When Sn substituting for Al in CoNiCuAl [F-43m, #216] (on 1 of 8 sublattice sites) is calculated with DFT-PBEsol, the DOS within ~0.4 eV of E_F is 0.847 states/eV per atom.
When Ba2WAlO6 [Fm-3m, #225] is calculated with DFT-r2SCAN, the DOS within ~0.4 eV of E_F is 0.460 states/eV per atom.
We ran DFT (LDA) on Si substituting for Ge in Mg3PtAl3Ge2 [P-62m] (1 in 6) (remark: doubtful) and found that its DOS within ~0.4 eV of E_F is 0.239 states/eV per atom.
We ran r2SCAN+D3(BJ) on NbWV2S5Te3 [Pm] and found that its DOS within ~0.4 eV of E_F is 0.357 states/eV per atom, its spin polarisation near the Fermi level is -40.44 %, its maximum atom-resolved spin moment is 1.322 Bohr magnetons and its W2V2S5Te3–Nb2V2S5Te3 mixing energy (Pm endmembers as reference) is 0.534 meV per atom.
When neutral antisite Ta on the Ir sublattice in TaIrCu4 [F-43m, #216] (calculated in a cell of 24 atoms) is calculated with MS2, the DOS within ~0.4 eV of E_F is 0.624 states/eV per atom.
We ran r2SCAN+SOC on a neutral Ta vacancy defect in Ta2RuPt [I4/mmm, #139] (calculated in a cell of 32 atoms) and found that its DOS within ~0.4 eV of E_F is 0.689 states/eV per atom.
We ran DFT-r2SCAN on Ag4Cu3Ni2 [C2/m, #12] and found that its DOS within ~0.4 eV of E_F is 0.557 states/eV per atom and its Ag4Cu5–Ag4Ni5 mixing energy (C2/m endmembers as reference) is 20.00 meV per atom.
We ran DFT-r2SCAN on C substituting for N (site 5 of 7) in Hf3Zr3TiN7 [I4mm] (7.14% C) and found that its DOS within ~0.4 eV of E_F is 0.327 states/eV per atom.
When Ca2La2Pd2CuAg [Cm, #8] is calculated with DFT-r2SCAN, the DOS within ~0.4 eV of E_F is 0.654 states/eV per atom, the VRH shear modulus G is 18.99 GPa, the Hill-averaged Young's modulus is 50.86 GPa, the CaLaPdCu–CaLaPdAg mixing energy (Amm2 endmembers as reference) is 3.156 meV per atom, the polycrystalline Poisson's ratio ν (Hill average) is 0.339 and the isotropic aggregate V_P is 3.581 km/s.
We ran DFT-PBEsol on Ge substituting for Sb (site 3 of 3) in ordered Ga0.8Al0.2Sb [F222, #22] (on 1 of 15 sublattice sites) and found that its DOS within ~0.4 eV of E_F is 0.391 states/eV per atom.
We ran MS2 on Mn substituting for vanadium in corundum-type vanadium sesquioxide [R-3c, #167] (x_Mn = 25%) (remark: doubtful: the run may have ended in a false, metastable or unconverged electronic or spin state) and found that its DOS within ~0.4 eV of E_F is 0.623 states/eV per atom, its spin polarisation near the Fermi level is 15.76 %, its M_tot per cell is 6.342 Bohr magnetons and its maximum atom-resolved spin moment is 1.717 Bohr magnetons.
When Re substituting for Mo (site 1 of 2) in δ-MoN [P63mc] (1 in 16) is calculated with WC, the DOS within ~0.4 eV of E_F is 0.376 states/eV per atom.
We ran r2SCAN+D3(BJ)-ATM+SOC on a neutral Xe interstitial defect in Y8Te [P-62m, #189] (calculated in a cell of 27 atoms) and found that its DOS within ~0.4 eV of E_F is 1.059 states/eV per atom.
When SrAu2Ag2 [I4/mmm, #139] is calculated with DFT-HSE06, the DOS within ~0.4 eV of E_F is 0.295 states/eV per atom.
We ran DFT-HSE06 on Hf substituting for Zr (13-fold site) in Zr6ZnN [P-1, #2] (on 1 of 18 sublattice sites) and found that its DOS within ~0.4 eV of E_F is 0.603 states/eV per atom.
We ran DFT-PBEsol on Ta3Nb2CN4 [P3m1, #156] and found that its DOS within ~0.4 eV of E_F is 0.308 states/eV per atom.
We ran DFT-r2SCAN on C substituting for N (site 2 of 8) in ordered Hf0.375Zr0.5Ti0.125N [P3m1, #156] (x_C = 4.17%) and found that its DOS within ~0.4 eV of E_F is 0.262 states/eV per atom.
When VPt4SSe9 [P3m1, #156] is calculated with rVV10, the DOS within ~0.4 eV of E_F is 0.371 states/eV per atom, the spin polarisation near the Fermi level is 48.03 % and the maximum atom-resolved spin moment is 1.521 Bohr magnetons.
When Y substituting for Ti in TiRh3 [Pm-3m, #221] (x_Y = 25%) is calculated with DFT-HSE06, the DOS within ~0.4 eV of E_F is 0.604 states/eV per atom.
When Ta3B4 [Immm, #71] is calculated with DFT-r2SCAN, the DOS within ~0.4 eV of E_F is 0.256 states/eV per atom.
We ran DFT-HSE06 on a neutral C vacancy defect in VW3CN3 [P3m1, #156] (calculated in a cell of 32 atoms) and found that its DOS within ~0.4 eV of E_F is 0.343 states/eV per atom.
We ran DFT-r2SCAN on a neutral Sn vacancy defect in AgAu3Sn [C2/c, #15] (calculated in a cell of 30 atoms) (remark: doubtful: this method may have relaxed the cell to another structure than the given one) and found that its DOS within ~0.4 eV of E_F is 0.296 states/eV per atom.
When Mg substituting for In in Cu3In [P6_3/mmc, #194] (on 1 of 6 sublattice sites) is calculated with SG4, the DOS within ~0.4 eV of E_F is 0.317 states/eV per atom.
When Hf2Zr2PtAu3 [I4mm, #107] is calculated with DFT-PBEsol, the DOS within ~0.4 eV of E_F is 0.574 states/eV per atom, the VRH shear modulus G is 67.76 GPa, the Hill-averaged Young's modulus is 177.3 GPa, the largest normal-mode wavenumber at the simulation cell's Brillouin-zone center is 206.8 cm-1, the HfZrAu2–HfZrPt2 mixing energy (P4mm endmembers as reference) is -4.204 meV per atom and the polycrystalline Poisson's ratio ν (Hill average) is 0.308.
We ran DFT-HSE06 on Al substituting for Si in Ba2Ga3Si [Fmmm, #69] (on 1 of 4 sublattice sites) and found that its DOS within ~0.4 eV of E_F is 0.379 states/eV per atom.
When a neutral Fe vacancy in LaMnFeSi2 [I-4m2] (25-atom cell) is calculated with DFT-PBEsol, the DOS within ~0.4 eV of E_F is 0.794 states/eV per atom, the spin polarisation near the Fermi level is -25.63 %, the M_tot per cell is 13.22 Bohr magnetons and the maximum atom-resolved spin moment is 2.134 Bohr magnetons.
We ran DFT (LDA) on a neutral S vacancy defect (next to 3 Ta) in HfTaS2Te2 [P3m1, #156] (calculated in a cell of 24 atoms) and found that its DOS within ~0.4 eV of E_F is 0.408 states/eV per atom.
When Ni substituting for Ru (site 3 of 3) in Ru6RhAl7 [P4/mmm, #123] (x_Ni = 8.33%) is calculated with DFT-r2SCAN, the DOS within ~0.4 eV of E_F is 0.577 states/eV per atom.
When a neutral P vacancy in InB4N4P [R3m] (40-atom cell) is calculated with DFT-HSE06, the DOS within ~0.4 eV of E_F is 0.064 states/eV per atom.
When Mn substituting for Sn (next to 2 Ge and 2 Sn) in ordered Sn0.4Ge0.6 [C2, #5] (on 1 of 12 sublattice sites) is calculated with DFT-r2SCAN, the DOS within ~0.4 eV of E_F is 0.164 states/eV per atom, the spin polarisation near the Fermi level is 26.24 %, the M_tot per cell is 3.388 Bohr magnetons and the maximum atom-resolved spin moment is 4.003 Bohr magnetons.
When Ir substituting for Zr in rock-salt zirconium carbide [Fm-3m, #225] (on 1 of 16 sublattice sites) is calculated with PBEsol+U, the DOS within ~0.4 eV of E_F is 0.283 states/eV per atom.
When a neutral Y vacancy defect (7-fold site) in Y4RuIr2 [R-3m, #166] (calculated in a cell of 28 atoms) is calculated with vdW-DF, the DOS within ~0.4 eV of E_F is 0.625 states/eV per atom.